{"compound": "hydroxyl-terminated monoclinic HfO2 (-111) (terminal OH: 2.3 nm⁻², bridging OH: 2.3 nm⁻², H2O: 2.3 nm⁻²)", "system": "surface O atom (bonded to H and Hf, and to In of the adsorbate; accepting an H bond from O; 0.3 Å below the adsorbate-free surface's top heavy atom) beside the adsorbed product of the step O-H* + InMe3 → O-InMe2* + CH4, surface coverage 0.76 nm⁻²", "method": "r2SCAN ΔSCF on r2SCAN+rVV10 geometries", "remark": "its lab check passed, but had no case like this; the product may have lower forms", "O 1s binding energy (referenced to the vacuum level of the adsorbate-free surface, calibrated to one measured line) [eV]": 536.39, "ΔEB(O 1s) relative to the substrate line [eV]": 1.65, "initial-state part of BE(O 1s) − BE(substrate O 1s) [eV]": 0.79, "ΔBE_final(O 1s) vs. substrate peak [eV]": 0.86}